{"formula": "amorphous Ga-Zn-O with Ga:Zn = 2:1", "case": "O atom (of a hydroxyl; neighbours Zn at 2.02 Å (which has 4 O), Zn at 2.11 Å (5 O), Ga at 2.23 Å (4 O); H at 0.967 Å; 0.97 Å from the defect) at interstitial H (charge -1; as a hydroxyl; nearest metals Ga at 2.5 Å, Zn at 2.5 Å, Zn at 2.5 Å, Ga at 3.0 Å and Ga at 3.0 Å)", "xc": "r2SCAN meta-GGA", "remark": "such values missed their lab check; a learned potential made the glass; metals trap two of the electrons; includes a lasting rearrangement of the glass", "¹⁷O quadrupolar coupling constant C_Q [MHz]": -6.98, "quadrupolar asymmetry parameter ηQ": 0.57}
{"formula": "amorphous In-Ga-Zn oxide (In:Ga:Zn = 2:3:1)", "case": "O atom (bonded to 2 Ga and 1 Zn; 2.94 Å from the defect) at an O vacancy holding one H (charge -1; as H on metal; the missing O was bonded to 3 In and 1 Ga; nearest metals Ga at 2.0 Å, In at 2.3 Å, In at 2.3 Å, In at 2.4 Å and Ga at 2.8 Å)", "xc": "r2SCAN meta-GGA", "remark": "such values missed their lab check; a learned potential made the glass; it may ionize in a larger cell; metals trap two of the electrons, and in HSE06 such forms are almost never as stable as charge +1; includes a lasting rearrangement of the glass", "¹⁷O quadrupolar coupling constant C_Q [MHz]": 5.78, "quadrupolar asymmetry parameter ηQ": 0.48}
{"formula": "amorphous In-Ga oxide (In:Ga = 2:1)", "case": "O atom (bonded to 2 In and 1 Ga; 3.49 Å from the defect) at an O vacancy with one H 2.6 Å away (charge -1; as H on metal; the missing O was bonded to 2 In and 1 Ga; the metals nearest to the vacant site are In at 1.4 Å, In at 1.9 Å, Ga at 2.2 Å, In at 3.4 Å and In at 3.4 Å)", "xc": "HSE06 on r2SCAN geometries", "remark": "such values missed their lab check; a learned potential made the glass; metals trap two of the electrons, and in HSE06 such forms are almost never as stable as charge +1", "¹⁷O quadrupolar coupling constant C_Q [MHz]": 6.13}
{"formula": "a-Ga2O3", "case": "O atom (bonded to 3 Ga; 2.84 Å from the defect) at an O vacancy (charge 0; the missing O was bonded to 3 Ga; nearest metals Ga at 1.7 Å, Ga at 1.7 Å, Ga at 2.1 Å, Ga at 3.1 Å and Ga at 3.2 Å)", "xc": "r2SCAN meta-GGA", "remark": "such values missed their lab check; a learned potential made the glass", "¹⁷O quadrupolar coupling constant C_Q [MHz]": 6.28, "quadrupolar asymmetry parameter ηQ": 0.43}
{"formula": "amorphous oxide with a metal composition of In:Ga:Zn = 3:2:1", "case": "O atom (bonded to 1 In and 2 Ga; 2.72 Å from the defect) at an O vacancy holding one H (charge -1; as H on metal; the missing O was bonded to 2 In and 1 Ga; nearest metals In at 1.9 Å, In at 2.1 Å, Ga at 2.4 Å, Ga at 3.3 Å and Ga at 3.4 Å)", "xc": "HSE06 on r2SCAN geometries", "remark": "such values missed their lab check; a learned potential made the glass; it may ionize in a larger cell; metals trap two of the electrons, and in HSE06 such forms are almost never as stable as charge +1", "¹⁷O quadrupolar coupling constant C_Q [MHz]": 5.56}
{"formula": "amorphous In-Ga-O with In:Ga = 1:2", "case": "O atom (bonded to 2 In and 2 Ga; 4.00 Å from the defect) at interstitial H (charge -1; as H on metal; nearest metals In at 1.8 Å, Ga at 2.3 Å, Ga at 2.5 Å, In at 3.0 Å and In at 3.1 Å)", "xc": "HSE06 on r2SCAN geometries", "remark": "such values missed their lab check; a learned potential made the glass; usually not the lowest form at this charge", "¹⁷O quadrupolar coupling constant C_Q [MHz]": -3.02}
{"formula": "amorphous In-Zn-O with In:Zn = 5:1", "case": "O atom (bonded to 4 In at 2.11 to 2.28 Å), quenched sample no. 5, free of defects", "xc": "HSE06 on r2SCAN geometries", "remark": "such values missed their lab check; a learned potential made the glass", "¹⁷O quadrupolar coupling constant C_Q [MHz]": 2.01}
{"formula": "amorphous oxide with a metal composition of In:Ga:Zn = 1:4:1", "case": "O atom (bonded to 1 In, 2 Ga and 1 Zn; 2.89 Å from the defect) at an O vacancy (charge 0; the missing O was bonded to 2 Ga; nearest metals Ga at 1.7 Å, Ga at 1.7 Å, Zn at 2.7 Å, Ga at 2.9 Å and Zn at 3.1 Å)", "xc": "LAK on r2SCAN geometries", "remark": "such values missed their lab check; a learned potential made the glass", "¹⁷O quadrupolar coupling constant C_Q [MHz]": -2.72}